Calculated properties

## monoclinic Ca2PdInO6 in P2_1/c
r2SCAN meta-GGA results
resistivity times mean free path along worst axis: 52.9 ×10⁻¹⁶ Ω m²
spin polarisation of current: -94 %

## tetragonal Ta5Co4P4 in I4/m
r2SCAN meta-GGA results
resistivity times mean free path along worst axis: 31.6 ×10⁻¹⁶ Ω m²

## tetragonal TaPd5P in P4/mmm
r2SCAN meta-GGA results
resistivity times mean free path along worst axis: 22.4 ×10⁻¹⁶ Ω m²

## tetragonal MoMnAl2 in P4mm
r2SCAN meta-GGA results
resistivity times mean free path along worst axis: 46.3 ×10⁻¹⁶ Ω m²

## rhombohedral Fe6CoGe in R-3m
r2SCAN meta-GGA results
resistivity times mean free path along worst axis: 12.7 ×10⁻¹⁶ Ω m²
spin polarisation of current: 82 %

## La3Al2Si3 in Cmcm
r2SCAN meta-GGA results
resistivity times mean free path along worst axis: 47.3 ×10⁻¹⁶ Ω m²
spin polarisation of current: -4 %

## hexagonal Sc4C2PS in P-6m2
r2SCAN meta-GGA results
resistivity times mean free path along worst axis: 934 ×10⁻¹⁶ Ω m²

## orthorhombic Zr6VRu5 in Immm
r2SCAN meta-GGA results
resistivity times mean free path along worst axis: 25.8 ×10⁻¹⁶ Ω m²

## tetragonal TaMoFe in P4/nmm
r2SCAN meta-GGA results
resistivity times mean free path along worst axis: 36.3 ×10⁻¹⁶ Ω m²

## tetragonal Sc5CuAu4 in P4/mmm
r2SCAN meta-GGA results
resistivity times mean free path along worst axis: 16.0 ×10⁻¹⁶ Ω m²

## monoclinic Li2Tl2IrO6 in C2/m
r2SCAN meta-GGA results
resistivity times mean free path along worst axis: 536 ×10⁻¹⁶ Ω m²
spin polarisation of current: -100 %

## triclinic Y3Mn2Ru4 in P-1
r2SCAN meta-GGA results
resistivity times mean free path along worst axis: 33.5 ×10⁻¹⁶ Ω m²
spin polarisation of current: 9 %

## orthorhombic LaNiIrAl5 in Imm2
r2SCAN meta-GGA results
resistivity times mean free path along worst axis: 24.6 ×10⁻¹⁶ Ω m²

## orthorhombic DyNiSi2 in Cmcm
r2SCAN meta-GGA results
resistivity times mean free path along worst axis: 21.2 ×10⁻¹⁶ Ω m²

## monoclinic Cu2SnTe3 in Cc
r2SCAN+rVV10 results
resistivity times mean free path along worst axis: 609 ×10⁻¹⁶ Ω m²

## monoclinic Sc6Se5S in C2/m
r2SCAN meta-GGA results
resistivity times mean free path along worst axis: 202 ×10⁻¹⁶ Ω m²

## orthorhombic Ni5Ge in Cmmm
r2SCAN meta-GGA results
resistivity times mean free path along worst axis: 13.1 ×10⁻¹⁶ Ω m²
spin polarisation of current: 47 %

## tetragonal LiSr2Pt4Ge3 in P-4m2
r2SCAN meta-GGA results
resistivity times mean free path along worst axis: 27.4 ×10⁻¹⁶ Ω m²

## Ag3Mg2SnS6 in C2/m
r2SCAN meta-GGA results
resistivity times mean free path along worst axis: 36.4 ×10⁻¹⁶ Ω m²

## orthorhombic ZrAuGe in Pnma
r2SCAN meta-GGA results
resistivity times mean free path along worst axis: 29.8 ×10⁻¹⁶ Ω m²

## tetragonal Ba2Au3Zn4Ga in P-4m2
r2SCAN meta-GGA results
resistivity times mean free path along worst axis: 35.2 ×10⁻¹⁶ Ω m²

## hexagonal Hf3CoAl3Ge2 in P-62m
r2SCAN meta-GGA results
resistivity times mean free path along worst axis: 24.3 ×10⁻¹⁶ Ω m²
spin polarisation of current: -16 %

## Ti4Sn2BN in P-3m1
r2SCAN meta-GGA results
resistivity times mean free path along worst axis: 41.5 ×10⁻¹⁶ Ω m²

## C10H8Br4Cu2S8 in P21/c
r2SCAN+rVV10 results
resistivity times mean free path along worst axis: 511 ×10⁻¹⁶ Ω m²